According to r2SCAN, brittle cleavage on a (10-10) plane containing an interstitial hydrogen layer in Si3N4 (space group No. 176) (structure type: β-Si3N4, 9.06 H/nm² = 2 per in-plane primitive cell, net cell charge: 0, interlayer distance at cut: 1.24 Å, termination: Si on both sides) (remark: the guest affects this cut only indirectly) has a traction (at a rigid opening of 0.25 Å) of 49.4 GPa, a traction (at a rigid opening of 0.45 Å) of 56.5 GPa, a traction (at a rigid opening of 0.65 Å) of 53.3 GPa, a traction (at a rigid opening of 0.9 Å) of 44.7 GPa, a traction (at a rigid opening of 1.4 Å) of 20.6 GPa and a traction (at a rigid opening of 2.2 Å) of 3.72 GPa.
According to r2SCAN, an O atom (bonded to 1 In, 2 Ga and 1 Zn; 2.59 Å from the defect) at interstitial H (charge +1; as a hydroxyl; nearest metals Zn at 2.3 Å, Zn at 2.4 Å, Ga at 2.4 Å, Ga at 2.5 Å and In at 3.0 Å) in amorphous indium gallium zinc oxide with an atomic ratio of In:Ga:Zn = 2:3:1 (remark: not checked against measurements; a learned potential made the glass; without the cell's charged background, about 0.2 eV higher per unit of positive charge; with the core hole its sign may differ) has an initial-state O 1s binding-energy shift (relative to its element's mean in the defect-free film) of 0.39 eV and an initial-state O 1s binding-energy shift (relative to the same atom without the defect) of 0.06 eV.